Computed values

Q: What does DFT-r2SCAN give for TaZn8 (I4/mmm)?
A: The density of states within about 0.2 eV of the Fermi level is 0.257 states/eV per atom.

Task: estimate the DFT-r2SCAN result for AlCHf₃ (Cmcm).
Answer: density of states within about 0.2 eV of the Fermi level 0.488 states/eV per atom

Q: What does BLYP give for BaCo₂Si (Pmmn)?
A: The density of states within about 0.2 eV of the Fermi level is 1.119 states/eV per atom, the spin polarisation near the Fermi level is -40.49 % and the largest spin moment on one atom is 1.167 μB.

Task: estimate the DFT-PBEsol result for ZrPt2In5 (I4/mmm).
Answer: density of states within about 0.2 eV of the Fermi level 0.306 states/eV per atom

Q: What does OFR2 give for BiLaO₂ (R3̄m)?
A: The density of states within about 0.2 eV of the Fermi level is 0.152 states/eV per atom and the mean Fermi velocity is 10.43 10⁵ m/s.

Task: estimate the rev-vdW-DF2 result for tantalum disulphide (R3̄m).
Answer: density of states within about 0.2 eV of the Fermi level 0.504 states/eV per atom and mean Fermi velocity 5.190 10⁵ m/s

Task: estimate the PBEsol+D3(BJ) result for AgAl₃Ba₂Cd₄ (P4̄m2).
Answer: density of states within about 0.2 eV of the Fermi level 0.526 states/eV per atom

Q: What does r2SCAN+SOC give for GaGeSiY (P4/mmm)?
A: The density of states within about 0.2 eV of the Fermi level is 0.375 states/eV per atom.

Task: estimate the DFT-r2SCAN result for Ag3Pd5 (Imm2).
Answer: density of states within about 0.2 eV of the Fermi level 0.801 states/eV per atom

Task: estimate the r2SCAN-L result for Al₄AsN₂Sb (Pmm2) (+2% biaxial strain in the (100) plane).
Answer: density of states within about 0.2 eV of the Fermi level 0.198 states/eV per atom

Task: estimate the DFT-PBEsol result for Bi₂Cu₂In₃ (C2/m) (on the lattice of Cu2In3Sn2).
Answer: density of states within about 0.2 eV of the Fermi level 0.351 states/eV per atom

Q: What does TM give for Rh3Pt4 (Immm) (+2.4% uniaxial strain along [001])?
A: The density of states within about 0.2 eV of the Fermi level is 1.793 states/eV per atom.